With PBEsol, we obtain for the (10-10) surface of HfTiInN (P-3m1) (film thickness 8.2 Å) a surface formation energy of 2.36 J m⁻².
With HSE06, we obtain for the (100) surface of Ag8As (I4/mmm) (4.3 Å film) (remark: doubtful: it includes the strain energy of another functional's geometry) a surface formation energy of 0.90 J m⁻².
Calculations on the (11-20) surface of Sr<sub>2</sub>NiCuP<sub>2</sub> (P-6m2) (film thickness 4.0 Å) with r2SCAN yield a surface formation energy of 1.01 J m⁻².
Calculations on the (110) surface of Y<sub>4</sub>HfN<sub>5</sub> (I4/m) (film thickness 10.7 Å) with LDA (remark: doubtful: it includes the strain energy of another functional's geometry) yield a surface formation energy of 2.08 J m⁻².
Calculations on the (110) surface of TaNbMoCr (F-43m) (4.4 Å film) with HSE06 (remark: doubtful: it includes the strain energy of another functional's geometry) yield a surface formation energy of 2.93 J m⁻².
With PET-OMAD-S (machine-learned potential), we obtain for the (010) surface of CuSnBiTe<sub>3</sub> (P2<sub>1</sub>/m) (film thickness 4.2 Å) a surface formation energy of 0.24 J m⁻².
Calculations on the (010) surface of Sc<sub>5</sub>AsSe<sub>5</sub> (C2/m) (film thickness 8.1 Å) with HSE06 (remark: doubtful: it includes the strain energy of another functional's geometry) yield a surface formation energy of 0.47 J m⁻².
With PET-OMat-S (machine-learned potential), we obtain for the (311) surface of PtIn2 (Fm-3m) (3.8 Å film) a surface formation energy of 0.85 J m⁻².
With r2SCAN, we obtain for the (100) surface of Ti<sub>3</sub>In (I4/mmm) (film thickness 8.0 Å) a surface formation energy of 1.79 J m⁻².
Calculations on the (10-10) surface of lithium indium selenide (R-3m) (film thickness 7.9 Å) with mBEEF (remark: doubtful: it includes the strain energy of another functional's geometry) yield a surface formation energy of 0.69 J m⁻².
Calculations on the (001) surface of Y4Ge2N (I4/mmm) (7.5 Å film) with TM (remark: doubtful: it includes the strain energy of another functional's geometry) yield a surface formation energy of 1.00 J m⁻².
Calculations on the (010) surface of Cu<sub>2</sub>HgSiSeTe<sub>3</sub> (Cm) (film thickness 8.5 Å) with HSEsol (remark: doubtful: it includes the strain energy of another functional's geometry) yield a surface formation energy of 0.45 J m⁻².